DFT results

With DFT (r2SCAN), we obtain for fcc Cu [111]-tilt asymmetric GB (0 1 -1)/(1 5 -6) (8.9°) (remark: not checked against measurements; a lower structure may exist; may depend on the cell's size) a grain-boundary energy γGB of 0.53 J m-2.